DFT results

| compound | system | method | remark | result |
|---|---|---|---|---|
| H2O* + I* -> HI* + OH* step on the Al-terminated Al3Ti(110) slab | - | rev-vdW-DF2 | not checked against measurements | reaction energy (each species adsorbed separately) 0.51 eV |
| clean Si0.5Ge0.5(001)-2×1 | band of the Si-H stretch of SiH bonded to two Cl and Si (one mode per cell) at the reacting site after the step SiH2Cl2(g) → SiHCl2* + H* (at the two atoms of one dimer (bare Si and bare Si)), 2.5 nm² cell | rev-vdW-DF2 | not checked against measurements; the product may have lower forms | infrared intensity (per cell, field normal to the surface) 0.9 km/mol |
| bare copper(111) | reaction SiMe3(NHSiMe3) → hmds* + H* (by N-H scission; SiMe3(NHSiMe3) = hexamethyldisilazane), slab cell with a surface area of 0.88 nm² | r2SCAN+rVV10 | not checked against measurements | reaction energy (from the separated reactants to the adsorbed products, with the surface annealed) 0.11 eV |
| the gas-phase dissociation CaO⁻ → Ca + O⁻ | - | ωB97M-V//ωB97X-D3(BJ) | not checked against measurements | dissociation energy at 0 K 3.20 eV |
| hydrogenated amorphous silicon carbonitride (SiCN:H) with 39% H (modelled as Si36N22C28H54) | reaction Si-C + H2 → Si-H + H-C of one molecule with one Si-C bond, at one 1.89 Å bond picked for a low product, with the attacked Si bonded to 1 H, 1 N and 2 C, and the leaving C to 1 H and 3 Si at angles of 90°, 110° and 146° to the bond | r2SCAN+rVV10 | barely checked against measurements; the glass is a bond-switching model; probably about 0.2 eV too low, to judge by coupled cluster on molecules | transition-state energy (relative to the free gas and the empty glass) 2.22 eV; activation barrier (from the molecule's lowest state beside the bond) 2.32 eV |
| Ru–C6H6 bond cleavage in adsorbed Ru(C6H6), giving Ru* + C6H6*, on Ru(0001) | - | harmonic transition-state theory on r2SCAN+rVV10//rev-vdW-DF2 | the same calculation in rev-vdW-DF2 missed its lab check on barriers; DFT didn't follow the whole path | log10 of the forward rate constant in s⁻¹ (200 °C) 5.3; log10 of the forward rate constant in s⁻¹ (300 °C) 6.4; log10 of the forward rate constant in s⁻¹ (400 °C) 7.1; log10 of the backward rate constant in s⁻¹ (300 °C, per site at unit coverages) 2.0 |
| phosphorus replacing one tantalum atom 0.6 Å below the nitrogen-terminated (10-11) face of ε-phase TaN | off-site relaxation of P | rev-vdW-DF2 | - | height of P above the clean surface's top atoms 0.92 Å; displacement of P from the lattice site 2.33 Å; distance from P to the nearest N 1.68 Å; Bader charge of P 0.36 e; largest displacement of a host atom 0.20 Å |
| gas-phase reaction BiBr3 + NH3 → BiBr2(NH2) + HBr | - | r2SCAN-D4//PBE0-D3(BJ) | not checked against measurements | reaction enthalpy at 298 K 103.0 kJ/mol |
| aqueous cleavage of the Si-C bond of Si(OH)3-C2H5 (a cluster model of a low-k film, as made or after a plasma) by HF | associative pathway, 3 additional explicit waters, etchant concentration 1 mol/L | r2SCAN-D4/SMD//B3LYP-D4 | this method missed its lab check | Gibbs energy barrier at 25 °C (largest rise from the reactants or any minimum reached first) 146.9 kJ/mol; log10 of the Eyring rate per bond in s⁻¹ (25 °C, 1 mol/L of etchant) -12.9 |
| the aqueous cleavage of the Si-N bond of Si(CH3)(NH2)2-NHSiH3 (a cluster model of SiCN) by HF | 3 further explicit waters, etchant at 1 mol/L, associative path | ωB97M-V/SMD//B3LYP-D4 | this method missed its lab check | electronic energy of the sixth intermediate relative to the separated reactants (adduct) -90.4 kJ/mol; electronic energy of the seventh transition state relative to the separated reactants (Si-N breaks) -84.3 kJ/mol; electronic energy of the product complex relative to the separated reactants -137.4 kJ/mol |
| dimerized Si(100)-(2×1) surface saturated with one H atom per dimer atom | reaction Si-H* + Ru(cymene)(chd) → Si-Ru(cymene)(chd·H)* (Ru(cymene)(chd) = (1,3-cyclohexadiene)(p-cymene)ruthenium), 1.18 nm² surface unit cell, gas-phase pressure of 10 Pa | transition-state theory on rev-vdW-DF2//r2SCAN+rVV10 | this method missed its lab check on sticking probabilities; a lower path may exist; the path runs on past a lower product; the saddle covers only part of the step; with estimated vibrations | log10 of the reverse rate constant in s⁻¹ (250 °C) 0.0 |
| gaseous WHCl3⁻ | quartet, anion of: trichlorohydridotungsten | PBE0-D3(BJ)//ωB97X-D3(BJ) | the doublet is spin-contaminated, so the true gap may differ much | electronic energy of the doublet relative to the quartet 0.44 eV |
| reaction CH3CHCH* + O* → CH3CHC* + OH* on the Co(0001) surface | - | optB88-vdW//rev-vdW-DF2 | the same calculation in rev-vdW-DF2 missed its lab check | activation barrier from the separately adsorbed reactants 1.04 eV |
| Si-Si bond cleavage in Si(SiH3)2(OH)-SiH3 (a cluster model of silicon) by HCl in aqueous solution | direct mechanism with no adduct intermediate, 3 additional explicit waters, preformed etchant complex at 1 mol/L | ωB97M-V/SMD//B3LYP-D4 | this method missed its lab check | electronic energy of the reactant complex relative to the separated reactants -40.3 kJ/mol; electronic energy of the transition state relative to the separated reactants (Si-Cl forms, Si-Si breaks and 2 H transfers) 69.8 kJ/mol; electronic energy of the product complex relative to the separated reactants -98.6 kJ/mol |
| a-In-Ga-Zn-O (In:Ga:Zn = 5:1:3) containing an H_i defect | - | DD-PBE0 | a learned potential made the glass; not checked against measurements; only 4 of 24 sites gave a value; in r2SCAN it would probably ionise first at some sites; a larger cell would probably lower r2SCAN's barrier at most sites | standard deviation over sites of the lowest single-hop barrier (charge -1, from H on metal to a hydroxyl) 0.15 eV |
| aqueous [Ru(C3H10N2)(H2O)4]³⁺ | octahedral, doublet, ligand bound by 2 amine N; ligand, in any protonation state: 1,3-diaminopropane | ωB97M-V/SMD//B3LYP-D4 with no outer waters | - | intrinsic atomic orbital charge on Ru 1.33 e; intrinsic atomic orbital charge on the 1,3-diaminopropane ligand 0.75 e; mean intrinsic atomic orbital charge per water ligand 0.23 e; intrinsic atomic orbital charge on the most positive H 0.458 e; spin population on Ru 0.96 |
| low-density amorphous InGaZnO4 (5.24 g/cm³) | Ga atom (neighbours O at 1.83, 1.84 and 1.89 Å; nearest metal Zn at 2.99 Å; 1.81 Å from the defect) with the most spin in its sphere at an O vacancy (charge +1; the missing O was bonded to 1 In, 2 Ga and 1 Zn; nearest metals Ga at 1.8 Å, Ga at 1.9 Å, In at 2.7 Å, Zn at 2.9 Å and Zn at 3.7 Å) | LAK on r2SCAN geometries | not checked against measurements; a learned potential made the glass; the isotropic part lacks core polarization; this form is never the stable one in HSE06 | isotropic ⁶⁹Ga hyperfine coupling 1856 MHz; principal ⁶⁹Ga hyperfine value (smallest in size) 1786 MHz; principal ⁶⁹Ga hyperfine value (middle in size) 1786 MHz; principal ⁶⁹Ga hyperfine value (largest in size) 1997 MHz |
| a-InGaZnO (In:Ga:Zn = 2:1:2) | O atom (bonded to 2 Ga and 1 Zn; 3.90 Å from the defect) at an O vacancy holding one H (charge +1; as H on metal; the missing O was bonded to 2 In and 2 Zn; nearest metals In at 2.1 Å, In at 2.3 Å, Zn at 2.5 Å, Zn at 3.1 Å and In at 3.7 Å) | r2SCAN meta-GGA | not checked against measurements; a learned potential made the glass; without the cell's charged background, about 0.2 eV higher per unit of positive charge; with the core hole its sign may differ | initial-state O 1s binding-energy shift (relative to its element's mean in the defect-free film) -0.42 eV; initial-state O 1s binding-energy shift (relative to the same atom without the defect) -0.11 eV |
| gas-phase dissociative ionization e⁻ + GeMe2(OMe)2 → GeMe2(OMe) + OCH3⁺ (rearranged) + 2 e⁻ | - | r2SCAN-D4//ωB97X-D3(BJ) | not checked against measurements | thermochemical threshold energy at 0 K 11.20 eV |
| low-cristobalite SiO2(101) carrying 4.9 single silanol (≡Si–OH) sites per nm² | etch step (*O)3SiBr + HCl(g) → (*O)2SiBrCl + *OH (HCl breaking the Si-O back bond), 1.63 nm² slab model | transition-state theory on HSE06-D3(BJ)//r2SCAN+rVV10 with a ωB97M-V cluster correction | r2SCAN+rVV10 missed its lab check on barriers | log10 of the rate of crossing the barrier in s⁻¹ (from the gas at 1 Torr, per free site, 25 °C) -23.9; log10 of the rate of crossing the barrier in s⁻¹ (from the gas at 1 Torr, per free site, 250 °C) -12.8; log10 of the rate of crossing the barrier in s⁻¹ (from the gas at 1 Torr, per free site, 600 °C) -6.9; log10 of the rate constant of crossing the barrier in s⁻¹ (from the adsorbed state, 25 °C) -19.2; log10 of the rate constant of crossing the barrier in s⁻¹ (from the adsorbed state, 250 °C) -5.9; log10 of the rate constant of crossing the barrier in s⁻¹ (from the adsorbed state, 600 °C) 1.1 |
| splitting of cyclo[CH(SiH)CHCHCHCH]* into cyclopentadienyl* and SiH* on CsCl-type RuSi(110) with mixed Ru/Si termination | - | harmonic transition-state theory on rev-vdW-DF2 | this method missed its lab check on barriers; the saddle has no imaginary mode on a rigid slab | log10 of the forward rate constant in s⁻¹ (200 °C) 5.5; log10 of the forward rate constant in s⁻¹ (300 °C) 6.8; log10 of the forward rate constant in s⁻¹ (400 °C) 7.7; log10 of the backward rate constant in s⁻¹ (300 °C, per site at unit coverages) 10.7 |
| OH-terminated amorphous HfO2 (6.7 OH nm⁻²) | reaction [C4H10O3P]H* + MoCl5 → [C4H10O3P]MoCl4* + HCl at a full inhibitor layer of butylphosphonic acid (bound by BuPO3H2 + OH* → PC4H10O3* + H2O; 3.3 per nm²), slab cell with a surface area of 1.19 nm² | optB88-vdW//r2SCAN+rVV10 | not checked against measurements; an unconfirmed saddle; one patch of a glass that a learned potential made | transition-state energy (relative to the separated reactants) 0.08 eV; activation barrier (from the adsorbed state) 0.84 eV |
| H2O adsorbed on Si-terminated t-WSi2(112) | - | RPBE//rev-vdW-DF2 | the same calculation in rev-vdW-DF2 missed its lab check | adsorption energy (negative if bound) -0.13 eV |
| rearranged form of amorphous Si3N4 with F and NH, after replacing 5.2 N per nm² by 3 F each | A = 1.16 nm² per surface cell | r2SCAN+rVV10 | a rebuilt layer, which a real surface needn't reach; one patch of a glass that a learned potential made | number of broken back bonds in the cell 3 |